DFT results

Crystal, Space group, Theory, Result
rhombohedral Ni2CuAuZn4, R-3m, r2SCAN, shortest Cu–Zn bond length 2.45 angstrom; shortest Ni–Zn bond length 2.49 angstrom; shortest Au–Zn bond length 2.59 angstrom
Na3Mn2Br8, C2/m, r2SCAN+U+rVV10, shortest Mn–Br bond length 2.51 angstrom; shortest Na–Br bond length 2.85 angstrom
hexagonal La10RuAl3, P6_3/mmc, r2SCAN, shortest La–Ru bond length 2.89 angstrom; shortest La–Al bond length 3.23 angstrom
trigonal LiBaCuF6, P312, r2SCAN, shortest Cu–F bond length 1.89 angstrom; shortest Li–F bond length 2.02 angstrom; shortest Ba–F bond length 2.60 angstrom
cubic La6Mg23N, Fm-3m, r2SCAN, shortest La–N bond length 2.63 angstrom; Mg–Mg nearest-neighbor distance 2.96 angstrom
orthorhombic Ni5Ga3, Pbam, r2SCAN, shortest Ni–Ga bond length 2.39 angstrom
tetragonal TaMn2Pt9, P4/mmm, r2SCAN, shortest Mn–Pt bond length 2.74 angstrom; Pt–Pt nearest-neighbor distance 2.77 angstrom; shortest Ta–Pt bond length 2.77 angstrom
Al6Am4O12Te, I-43m, r2SCAN, shortest Al–O bond length 1.75 angstrom; shortest Am–O bond length 2.46 angstrom; shortest Am–Te bond length 3.20 angstrom